1. MgCr4Se8 (space group F-43m): r2SCAN mean phonon frequency (Mg) 267 cm-1, mean phonon frequency (Cr) 186 cm-1, mean phonon frequency (Se) 143 cm-1
2. Ag2CuTaTe4 (space group P-42m): r²SCAN+rVV10 and r²SCAN (remark: signs depend on the cell's orientation) piezoelectric stress coefficient (e14) 0.10 C/m², piezoelectric stress coefficient (e36) 0.10 C/m²